Calculated properties

the reactant complex of the gas-phase ligand exchange ZrF4 + SiH(CH3)3 → ZrHF3 + SiF(CH3)3, singlet by ωB97X-D3(BJ) → relative entropy at 298 K and 1 bar (vs. separated reactants) -132.1 J/(mol K), Σq_Hirshfeld (atoms of reactant 1) -0.16 e
amorphous In-Zn-O with In:Zn = 1:5, O atom (bonded to 1 In and 3 Zn; 3.28 Å from the defect) at interstitial H (charge +1; as a hydroxyl; nearest metals Zn at 2.3 Å, Zn at 2.3 Å, Zn at 2.6 Å, Zn at 2.6 Å and Zn at 2.7 Å) by HSE06 on r2SCAN geometries (remark: such values missed their lab check; a learned potential made the glass) → ¹⁷O quadrupolar coupling constant C_Q -3.06 MHz
reaction Rh(acac)(cod)* → Rh(acac)* + cod* on Rh(211) precovered with 11.2 H per nm², 1.78 nm² cell, acac: acetylacetonate, cod: 1,5-cyclooctadiene by harmonic transition-state theory on RPBE//rev-vdW-DF2 (remark: a lower path may have been missed; only an estimate, as no saddle converged; may be too fast, as any rise to the separated fragments isn't counted) → log10 of the reactive uptake coefficient at 300 °C, excluding site blocking by the layer -23.7
monoclinic (P21/c) ZrO2 with Sr on 6.25% of the cation sites and Nb on 12.5% of the cation sites, stress-free, one quasi-random Zr26Nb4Sr2O64 cell by r2SCAN+rVV10 → mean Bader charge on Nb atoms 2.86 e, mean Bader charge on Zr atoms 2.68 e, mean Bader charge on Sr atoms 1.59 e, mean Bader charge on O atoms -1.32 e
β-Si3N4(0001) functionalized with NH2 at 6.0/nm² and NH at 6.0/nm², band of the symmetric N-H stretch of weakly hydrogen-bonded NH2 bonded to Si (one mode per cell) at the reacting site after the step N-H* + Ru(EtCp)(dmpd) → N-Ru(EtCp)* + Hdmpd (dmpd = 2,4-dimethylpentadienyl), cell covering 1.5 square nanometres by r2SCAN+rVV10 (remark: the product may have lower forms) → mean bond distance of the stretching bonds 1.014 angstrom, Cartesian force constant of the bonded pair projected onto the bond axis 40.5 eV/Å², HB length (H...C) 2.59 angstrom
a 3-atom Mg cluster on bare wurtzite ZnO(10-10), unreacted with the surface by PBEsol (remark: the same calculation in r2SCAN+rVV10 missed its lab check; a larger cell may hold a lower, longer shape; rests on an intact structure that is metastable against reacting with the surface) → flat-lying to heaped or upright conversion energy 0.47 eV
near-interface Ga dangling bond (N3 backbonds) + SH, SiO2 on polar GaN, SiO2/GaN interface 1, gallium-polar (0001) orientation of the GaN, 0.7 Å into the GaN by r2SCAN (remark: one site in one model; the passivant also bonds to other atoms; its depth differs with its charge; this method missed its lab check) → d(S-H), q = 0 1.402 angstrom, harmonic S-H bond-stretching frequency, q = 0 1864 cm^-1, harmonic S-D stretch wavenumber at charge state 0 1338 cm^-1
gaseous Co(SiH3)(CO), name: carbonyl(silyl)cobalt by PBE0-D3(BJ)//ωB97X-D3(BJ) (remark: not checked against measurements) → adiabatic IP (cation undergoes rearrangement) 7.60 eV
RhSi (Pnma, no. 62), Mn replacing Rh by RPBE on r2SCAN geometries (remark: not checked against measurements) → defect formation energy of dissolved Mn, chemical potentials fixed by bulk Mn and bulk Rh 1.13 eV
CNb (Fm-3m, no. 225), F interstitial migration, at the highest saddle point of the 3D migration path, F with 1 C and 3 Nb neighbors and host C off-site, while at the energy minimum F displaces one C and sits on its site by r2SCAN (remark: rough, from a coarse k-mesh) → defect relaxation volume 13.6 Å3
reaction Ru(cymene)(tmm)* → Ru(tmm)* + cymene* on Ru(0001) precovered with 7.5 O per nm², 1.59 nm² cell, cymene: p-cymene, tmm: trimethylenemethane by harmonic transition-state theory on r2SCAN+rVV10//rev-vdW-DF2 (remark: the same calculation in rev-vdW-DF2 missed its lab check on clean surfaces' barriers; the path may rise further; any barrier to entering the layer is left out; only an estimate, as no saddle converged; may be too fast, as any rise to the separated fragments isn't counted) → log10 of the reactive uptake coefficient at 300 °C, excluding site blocking by the layer -2.7
Cl on O's site in amorphous In-Zn oxide (In:Zn = 2:1), mean over sites by HISS (remark: a learned potential made the glass; not checked against measurements; only 4 of 8 sites gave a value; a lower hop is often missed; one hop doesn't show how mobile it is; the sites that gave a value needn't be typical) → lowest E_m for one Cl hop, q = +1 1.70 eV
α-cristobalite SiO2(101) with a single-silanol density of 4.9 nm⁻², reaction O-H* + Si2Cl6 + NMe3 → O-Si(SiCl3)Cl2* + NMe3·HCl (first ligand exchange; SiCl3 = trichlorosilyl), calculated in a cell of 1.63 square nanometers by HSE06-D3(BJ)//r2SCAN+rVV10 → calculated initial band gap E_g of the thin slab with its surface states 7.75 eV, E_HOMO (slab, vs. vacuum, before reaction) -9.20 eV, position of the initial slab's lowest empty electronic state relative to E_vac -1.44 eV
the transition state of the gas-phase ligand exchange Hf(N(CH3)2)4 + SiH2Cl2 → Hf(N(CH3)2)3Cl + SiH2ClN(CH3)2, singlet path, step 2 of 2 by ωB97X-D3(BJ) → Si-N internuclear distance for the bond formed in going from reactants to products 1.89 angstrom, MBO of the Si–N bond that forms in the reaction 0.75
bixbyite In2O3 (Ia-3, no. 206), Zn–Hf complex (Zn(In)–Hf(In)), charge +1, spin 1/2, on the In site with 6 O at a mean 2.19 Å and the In site with 6 O at a mean 2.19 Å, about C1 symmetry, nucleus: In with 6 O at 2.12 to 2.34 Å, 4.77 Å from the atom with the most spin by DD-PBE0 on HSE06 geometries (remark: a lower, rearranged state exists; the isotropic part lacks core polarization) → isotropic hyperfine coupling constant a_iso for ¹¹⁵In -141 MHz, ¹¹⁵In dipolar hyperfine coupling T (A∥ = A_iso + 2T) 2.75 MHz
2 added H at a regular Ge-Ge bond near the nitridated GeO2/Ge(001) interface, 1.1 Å from interface 2 on the Ge side by HSE06 (remark: one site in one model; the passivant doesn't stay bonded at the defect; its depth differs with its charge; not checked against measurements) → binding energy (positive if bound) relative to 2 separate atoms of interstitial H 7.2 Å into the Ge (Fermi level at the VBM of Ge) 2.23 eV
the reaction Co(EtCp)2* → Co(EtCp)* + (EtCp)* on Co(0001) by harmonic transition-state theory on RPBE//rev-vdW-DF2 (remark: the path may rise further; only an estimate, as no saddle converged) → log10 of the reverse rate constant in s⁻¹ at 300 °C, per site at unit coverages -12.4, log10 of the fraction of gas-phase collisions with the surface that lead to reaction at 300 °C -25.9
hydroxylated monoclinic HfO2(-111), with 2.3 terminal OH, 2.3 bridging OH and 2.3 H2O per nm², recoil ejection of Hf from the surface, kick along the outward normal to the Hf atom, which has 6 Hf-O bonds to the surface and lies 2.31 Å below the highest atom, 1.31 nm² cell at 0 K, one trajectory after a recoil of 20.85 eV, the departing fragment being the kicked atoms with any ligands that hung on them, less any that have broken away by r2SCAN molecular dynamics (remark: may be off, as the trajectory didn't conserve energy well) → retarding force on the leaving fragment at 122.8 fs 1.74 eV/Å, retarding force on the leaving fragment at 155.8 fs 0.76 eV/Å, retarding force on the leaving fragment at 194.89 fs 2.86 eV/Å, retarding force on the leaving fragment at 249.37 fs 0.55 eV/Å, retarding force on the leaving fragment at 298.88 fs -0.18 eV/Å, retarding force on the leaving fragment at 346.42 fs 0.64 eV/Å
polar orthorhombic (Pca21) ZrO2 with Zn on 6.25% of the cation sites and W on 6.25% of the cation sites, stress-free, one quasi-random Zr28Zn2W2O64 cell by HSE06 (remark: not checked against measurements) → calculated band gap E_g (counting any defect levels) 4.19 eV
AlMo3 (Pm-3n, no. 223), Ta diffusion by exchange with a vacancy, on the Mo sublattice, in a pair with one Mo vacancy by r2SCAN (remark: this method missed its lab check; an upper bound) → activation energy of diffusion at a fixed vacancy concentration 3.55 eV
dangling-bond center As2O≡In• near the interface between Al2O3 and an In-terminated InAs(001) substrate, site in InAs, distance to interface 2 = 0.5 Å, lower (001) face terminated by cations, next to Al2O3 by r2SCAN (remark: one site in one model; shallow levels aren't counted; a nearby site is lower; a lower state of another sort isn't counted) → stable charge state across the InAs band gap 1 e
(001) SnF4 surface, reaction Sn* + 4 F* + 3 HNMe2(g) → Sn vacancy + SnF(NMe2)3(g) + 3 HF(g) at a top Sn atom (originally bonded to 6 F), simulation cell with a 1.65 nm² cross-section parallel to the surface by ωB97M-V//r2SCAN+rVV10 (remark: r2SCAN+rVV10 missed its lab check on which materials etch) → overall reaction energy per removed atom 5.69 eV
bare anatase TiO2(101), etch step NF3(g) → F (on 1 Ti) + F (on 2 Ti) + NF (on 1 O), which frees NOF, with the surface's Ti-O and Ti-O parted (NF3 breaking its N-F bond), 1.16 nm² cell by RPBE//r2SCAN+rVV10 (remark: not checked against measurements) → activation energy E_a, referenced to the adsorbed state 0.74 eV, transition-state energy relative to the separated reactants 0.94 eV, activation energy of the reverse reaction 4.24 eV, overall activation barrier (maximum energy increase from any state to a subsequent one) 0.94 eV
amorphous Ga-Zn oxide (Ga:Zn = 2:1), O atom (neighbours Ga at 1.84 Å (which has 4 O), Ga at 1.87 Å (4 O), Ga at 2.05 Å (5 O), Zn at 2.37 Å (6 O)), defect-free, quenched sample 3, 1 eV broadening, energy scale calibrated to ZnO's measured peak by r2SCAN with half a core hole (remark: not checked against measurements; a learned potential made the glass) → O K-edge absorption cross section at the 1st of 2 peaks 1.12 Mb, O K-edge absorption cross section at the 2nd of 2 peaks 1.28 Mb
MgO, Os replacing Mg, N↑ − N↓ equivalent to 3 μB at q = +3 and 2 μB at q = +2 by DD-r2SCAN (remark: such values missed their lab check) → reorganization energy in charge state +3, from the optimized geometry of charge state +2 1.20 eV, mean number of phonons emitted (Huang–Rhys factor) on relaxing in charge state +3 from the charge +2 geometry 15, ħω_eff, charge state q = +3, along the +3/+2 configuration coordinate 78 meV, reorganization energy in charge state +2, from the optimized geometry of charge state +3 1.21 eV, mean number of phonons emitted (Huang–Rhys factor) on relaxing in charge state +2 from the charge +3 geometry 15, ħω_eff, charge state q = +2, along the +3/+2 configuration coordinate 75 meV
zircon-type HfO4Si, La replacing Hf, charge +1, spin 1, about C1 symmetry, nucleus: O with 1 Si at 1.66 Å and 2 Hf at 2.19 to 2.29 Å, 2.25 Å from the atom with the most spin by HSE06 (remark: the defect's images may have set the spin's place; the sign means little, as η is near 1) → ¹⁷O quadrupole coupling constant 4.19 MHz, nuclear quadrupole coupling asymmetry η 0.91
anatase TiO2 supercell of 16 formula units with 1 In and 1 V substituting for Ti, most stable arrangement identified, P1 cell fully relaxed at 0 GPa by r2SCAN+rVV10 (remark: not checked against measurements) → mean titanium–ligand distance 1.942 angstrom, shortest Ti bond length 1.782 angstrom, effective number of neighbours coordinating titanium 5.8, Δr_max(Ti) from the ideal site 0.25 angstrom, mean vanadium–ligand distance 1.810 angstrom, shortest V bond length 1.654 angstrom
interstitial H near the interface of orthorhombic Hf0.5Zr0.5O2(100) on amorphous Al2O3, 0.2 Å into the orthorhombic Hf0.5Zr0.5O2 from interface 2, bonded to 1 O at charge +1, bonded to 1 Al at charge -1, Fermi level at the VBM of orthorhombic Hf0.5Zr0.5O2, against H2 molecules by HSE06 (remark: one site in one model; the H stays a proton, with its electrons on the stack's own atoms; not checked against measurements) → E_f (q = 0) 2.11 eV
surface reaction cyclo[C(CH2CH3)(SiCl2)CHCHCHCH](ads) → EtCp(ads) + SiCl2(ads) on CoSi2(110) with mixed Co/Si termination by rev-vdW-DF2 → length of the breaking C-Si bond in the transition state 2.60 angstrom, ν‡ (magnitude of the imaginary frequency, fixed slab) 138 cm^-1, net adsorbate charge at the transition state from Bader analysis -0.59 e, zero-point energy correction to the forward activation energy -0.05 eV
InP (F-43m, no. 216), substitutional Ge on the In site at the P-core 30° Shockley partial, Burgers vector 1/6⟨112⟩, line along ⟨110⟩, glide plane (111), core structure: glide set, with its core atoms paired along the line, one defect per 16.7 Å of line by r2SCAN (remark: this method missed its lab check in Si; includes the potential of a charged line, which depends on the cell) → dislocation binding energy for a Fermi level 0.49 eV above the valence band maximum, positive if attractive 0.17 eV, dislocation binding energy for a Fermi level 0.99 eV above the valence band maximum, positive if attractive 0.57 eV
CH3OH* + F* → CH3O* + HF* on Pt(111) by harmonic transition-state theory on RPBE//rev-vdW-DF2 → log10 of the reverse rate constant in s⁻¹ at 300 °C, per site at unit coverages 12.3
the gas-phase ligand exchange MoH(O)2Br + AlH3 → MoH2(O)2 + AlH2Br by transition-state theory with Eckart tunneling on ωB97M-V//ωB97X-D3(BJ) (remark: not checked against measurements; in ωB97M-V at 300 °C it's limited by collisions, so only an upper bound; overstated, as the saddle lies below the reactants; the pair may be trapped as a complex) → log10 of the fraction of collisions leading to reaction at 100 °C (high-pressure limit) 0.0, log10 of the fraction of collisions leading to reaction at 200 °C (high-pressure limit) 0.0, log10 of the fraction of collisions leading to reaction at 300 °C (high-pressure limit) 0.0, log10 of the fraction of collisions leading to reaction at 400 °C (high-pressure limit) 0.0